Y3CuZnAg [I4/mmm] by GGA-PBEsol => energy of formation -0.30 eV per atom
monoclinic NbW2MoS8 [Pm, monoclinic], two-dimensional crystal, 1 layer by r2SCAN+D3(BJ) => energy of formation -0.99 eV per atom
monoclinic W2CoNi [C2/m, monoclinic] by r²SCAN (remark: doubtful: it includes the strain energy of another functional's geometry) => energy of formation 0.41 eV per atom
orthorhombic TiWB2 [Pmc21, orthorhombic] by PET-OMAD-S (machine-learned potential) => energy of formation -0.83 eV per atom
monoclinic SnSe5 [C2/m, monoclinic] by r²SCAN (remark: doubtful: it includes the strain energy of another functional's geometry) => energy of formation -0.10 eV per atom
monoclinic Fe2CuCo2Pt4 [C2/m, monoclinic] by GAM (remark: doubtful: it includes the strain energy of another functional's geometry) => energy of formation -0.10 eV per atom
rhombohedral Co4PtNi2 [R3m, rhombohedral] by DFT-LDA (remark: doubtful: it includes the strain energy of another functional's geometry) => energy of formation 0.10 eV per atom
monoclinic MgHgS2 [Cm, monoclinic] by DFT-LDA => energy of formation -0.96 eV per atom
trigonal PoSbBr [P3m1, trigonal], two-dimensional crystal, 1 layer by DFT-LDA => energy of formation -0.38 eV per atom
rhombohedral Sc4Co2Cu [R-3m, rhombohedral] by HSE (remark: doubtful: it includes the strain energy of another functional's geometry) => energy of formation -0.09 eV per atom
trigonal LaAu2ZnAl2 [P-3m1, trigonal] by WC (remark: doubtful: it includes the strain energy of another functional's geometry) => energy of formation -0.56 eV per atom
orthorhombic Ta3W2Mo3 [Immm, orthorhombic] by GGA-PBEsol => energy of formation -0.17 eV per atom